With rev-vdW-DF2, we obtain for Zn(C₂H₅)₂ adsorbed on Mo(110) with an Cl precoverage of 8.0 nm⁻² (1.12 nm² cell) (remark: the layer rearranges into a higher form than its reference, and a lower one may exist) a net Bader charge on the adsorbate of -0.19 e, a work function change on adsorption of -0.06 eV and a highest harmonic wavenumber of the adsorbate of 3024 cm-1.
With RPBE//rev-vdW-DF2, we obtain for SiH₃SiH₂ adsorbed on Rh(111) with an Si precoverage of 9.9 nm⁻² (1.01 nm² cell) (remark: the same calculation in rev-vdW-DF2 missed its lab check on clean surfaces) a formation energy (against SiH4(g) and H2(g)) of -0.26 eV.
Calculations on TaCl₅/Ru(0001), clean surface (coverage 0.99 per nm², intact) with vdW-DF2 yield a shortest bond from adsorbate Ta to surface Ru of 2.59 Å.
With PBE0-D3(BJ), we obtain for the gas-phase reaction In(NiPr2)3 → In(NiPr2)2 + NiPr2 a In-N distance to the leaving ligand in the reactant of 2.063 Å, a total Wiberg-Mayer bond order to the leaving ligand of 0.79, a relaxed force constant of the bond that breaks of 221 N/m, a Bader charge on the leaving ligand in the reactant of -0.55 e and an electronic dissociation energy to unrelaxed fragments of 242 kJ/mol.
Calculations on acetic acid adsorbed on bare monoclinic ZrO2(-111) (coverage 0.75 per nm², reacted: split into C2H3O2 (on Zr) and H (on O), 1 O-H bond opened) with r2SCAN+rVV10 (remark: other products may be lower) yield a reactive adsorption energy from the gas (negative if exothermic) of -2.80 eV.
Calculations on the reaction TiI4* + Si* → TiI3* + SiI* on Si-terminated C49-TiSi2(021) (axes a < c < b) with harmonic transition-state theory on optB88-vdW//rev-vdW-DF2 (remark: the same calculation in rev-vdW-DF2 missed its lab check on barriers; the surface itself rearranges) yield a log10 of the forward rate constant in s⁻¹ (200 °C, per site at unit coverages) of 8.5, a log10 of the forward rate constant in s⁻¹ (300 °C, per site at unit coverages) of 9.2, a log10 of the forward rate constant in s⁻¹ (400 °C, per site at unit coverages) of 9.6 and a log10 of the backward rate constant in s⁻¹ (300 °C, per site at unit coverages) of 7.3.
Calculations on an O atom (bonded to 2 In and 1 Zn; 3.64 Å from the defect) at an O vacancy holding two H (charge 0; as two H on metals; the missing O was bonded to 3 In and 1 Ga; nearest metals Ga at 1.9 Å, In at 2.3 Å, In at 2.6 Å, In at 2.6 Å and Ga at 3.3 Å) in amorphous In-Ga-Zn-O (In:Ga:Zn = 2:1:2) with DFT (r2SCAN) (remark: not checked against measurements; a learned potential made the glass; with the core hole its sign may differ) yield an initial-state O 1s binding-energy shift (relative to its element's mean in the defect-free film) of -0.33 eV and an initial-state O 1s binding-energy shift (relative to the same atom without the defect) of 0.05 eV.
Calculations on the Ti_Ru defect 4.2 Å beneath the Al/Ru-terminated (110) surface of RuAl with BEEF-vdW on rescaled rev-vdW-DF2 geometries (remark: the same calculation in rev-vdW-DF2 missed its lab check on pure metals) yield a substitution energy (Ti taken from solid Ti, Ru returned to solid Ru) of -0.01 eV.
Calculations on Bi-doped monoclinic ZrO₂ (P21/c) with Bi on 18.8% of cation sites and charge-compensating vacancies on 4.69% of O sites (stress-free, one quasi-random Zr26Bi6O61 cell) with hybrid DFT (HSE06) (remark: not checked against measurements) yield a computed band gap (counting any defect levels) of 3.3 eV.
Calculations on the gas-phase reaction Rh(MeCp)(C4H6) → Rh(C4H6) + MeCp (C4H6: butadiene) with a collision-limit estimate on PBE0-D3(BJ) (remark: not checked against measurements) yield a log10 of an upper bound on the high-pressure rate constant in s⁻¹ (200 °C) of -25.0, a log10 of an upper bound on the high-pressure rate constant in s⁻¹ (300 °C) of -16.9 and a log10 of an upper bound on the high-pressure rate constant in s⁻¹ (400 °C) of -11.3.
Calculations on the reaction H(g) → H(surface) on NiSi(010) (Pnma, b < a and b < c) with 28.3 H atoms per nm² adsorbed on the clean surface (1.13 nm² cell) with r2SCAN+rVV10 (remark: not checked against measurements; a rebuilt layer, which a real surface needn't reach; the starting surface has a lower form) yield a mean reaction energy (from zero up to this coverage) of -2.49 eV.
With hybrid DFT (HSE06), we obtain for aluminum incorporated on the silicon sublattice in hafnon (HfSiO₄) (charge 0, spin 1/2, about Cs symmetry, nucleus: O with 1 Si at 1.63 Å and 2 Hf at 2.11 to 2.30 Å, 2.79 Å from the atom with the most spin, mean of 2 alike) (remark: a lower, rearranged state exists) an isotropic ¹⁷O hyperfine coupling a of -4.62 MHz, an axial ¹⁷O hyperfine coupling b (A∥ = a + 2b) of -5.30 MHz, a quadrupole coupling eQVzz/h of ¹⁷O of 2.94 MHz, a field-gradient asymmetry η of 0.88, a net spin on the atom (in its Voronoi cell) of 0.028 electrons and a net s spin on the atom (in its PAW sphere) of 0.001 electrons.
With HSE06 on r2SCAN geometries, we obtain for a Zn atom (bonded to 5 O at 2.03 to 2.31 Å) in amorphous In-Ga-Zn oxide (In:Ga:Zn = 1:1:4) (defect-free, quenched sample 1) (remark: such values missed their lab check; a learned potential made the glass) a quadrupole coupling C_Q of ⁶⁷Zn of 27.3 MHz.
Calculations on a Ga atom (with a share of the trapped electrons; neighbours O at 1.84, 1.94 and 1.95 Å; nearest metal Ga at 2.49 Å; 1.6 Å from the defect) at an O vacancy (charge 0; the missing O was bonded to 3 Ga; nearest metals Ga at 1.6 Å, Ga at 1.6 Å, Ga at 1.9 Å, Ga at 3.4 Å and Ga at 3.5 Å) in a-Ga₂O₃ with LAK on r2SCAN geometries (remark: such values missed their lab check; a learned potential made the glass; the sign means little, as η is near 1) yield a quadrupole coupling C_Q of ⁷¹Ga of -25.2 MHz and a field-gradient asymmetry η of 0.89.
With unimolecular rate theory on PBE0-D3(BJ), we obtain for gaseous CH3CHCHN(CH3)CH3 (10 Pa in 100 Pa of N2) (remark: the same calculation in ωB97M-V missed its lab check on main-group rates; faster routes may be missing) a log10 of an upper bound on the total one-step unimolecular decomposition rate in s⁻¹ (100 °C) of -18.3, a log10 of an upper bound on the total one-step unimolecular decomposition rate in s⁻¹ (200 °C) of -10.4, a log10 of an upper bound on the total one-step unimolecular decomposition rate in s⁻¹ (300 °C) of -5.3, a log10 of an upper bound on the total one-step unimolecular decomposition rate in s⁻¹ (400 °C) of -1.7 and a temperature at which an upper bound on the total one-step unimolecular decomposition rate reaches 0.01 s⁻¹ of 390 °C.
Calculations on the gas-phase dissociative electron attachment e⁻ + Al(C5Me5)Me2 → AlMe2 + C5Me5⁻ with ωB97M-V//ωB97X-D3(BJ) (remark: not checked against measurements) yield a thermochemical threshold energy at 0 K of 2.14 eV.